First-principles data

| formula | symmetry | functional | ρ_calc [g/cm³] | E_hull (compound itself excluded from the hull) [meV atom⁻¹] | cohesive energy per atom [eV atom⁻¹] | N(EF) [per eV per atom] |
|---|---|---|---|---|---|---|
| Mn7Si2B6 | Pmmn, #59 | DFT (r2SCAN) | 6.31 | 34 | 4.99 | 0.23 |